DFT results

With r2SCAN, we obtain for Ag2Pd2Ca3 in Cmmm, no. 65 an interband contribution to ε2 at 0.5 eV of 39, an interband contribution to ε2 at 0.75 eV of 17, an interband contribution to ε2 at 1 eV of 12, an interband contribution to ε2 at 1.25 eV of 10, an interband contribution to ε2 at 1.5 eV of 11 and an interband contribution to ε2 at 2 eV of 8.9.
With r2SCAN+rVV10, we obtain for RhMgBa2 in R3m, no. 160 an interband contribution to ε2 at 0.5 eV of 38, an interband contribution to ε2 at 0.75 eV of 25, an interband contribution to ε2 at 1 eV of 23, an interband contribution to ε2 at 1.25 eV of 17, an interband contribution to ε2 at 1.5 eV of 16 and an interband contribution to ε2 at 2 eV of 12.
Calculations on Zn4Ag3PdSr2 in P-4m2, no. 115 with r2SCAN yield an interband contribution to ε2 at 3 eV of 4.3 and an interband contribution to ε2 at 5 eV of 2.8.
With r2SCAN, we obtain for AlMnRu2 in P4/mmm, no. 123 an interband contribution to ε2 at 3 eV of 20 and an interband contribution to ε2 at 5 eV of 8.6.
Calculations on Ag2Ca3 in P4/mbm, no. 127 with r2SCAN yield an interband contribution to ε2 at 0.5 eV of 77, an interband contribution to ε2 at 0.75 eV of 52, an interband contribution to ε2 at 1 eV of 34, an interband contribution to ε2 at 1.25 eV of 21, an interband contribution to ε2 at 1.5 eV of 13 and an interband contribution to ε2 at 2 eV of 5.9.
With r2SCAN+rVV10, we obtain for NaCl-type DySb an interband contribution to ε2 at 3 eV of 11 and an interband contribution to ε2 at 5 eV of 12.
Calculations on ScPt2Sn in Pmmn with r2SCAN yield an interband contribution to ε2 at 0.5 eV of 61, an interband contribution to ε2 at 0.75 eV of 40, an interband contribution to ε2 at 1 eV of 30, an interband contribution to ε2 at 1.25 eV of 26, an interband contribution to ε2 at 1.5 eV of 22 and an interband contribution to ε2 at 2 eV of 17.
Calculations on In9Mg3Ba in C2/m, no. 12 with r2SCAN yield an interband contribution to ε2 at 3 eV of 8.2 and an interband contribution to ε2 at 5 eV of 1.8.
Calculations on CaGa2Sb2 in P63/mmc with r2SCAN+rVV10 yield an interband contribution to ε2 at 3 eV of 25 and an interband contribution to ε2 at 5 eV of 10.
With r2SCAN, we obtain for HfScY2P4 in P2/m, no. 10 an interband contribution to ε2 at 3 eV of 12 and an interband contribution to ε2 at 5 eV of 9.6.
With r2SCAN, we obtain for ZnNiDy in P-62m, no. 189 an interband contribution to ε2 at 3 eV of 12 and an interband contribution to ε2 at 5 eV of 5.8.
With r2SCAN, we obtain for NiCu5Zn2 in Pbam an interband contribution to ε2 at 3 eV of 7.2 and an interband contribution to ε2 at 5 eV of 7.4.